DFT results

crystal	space group	system	theory	substitution energy E_sub [eV]
Ni5Cu3In4	P3m1	Sn substituting for In (next to 3 Cu, 3 In and 8 Ni), 1 in 12	r²SCAN	0.04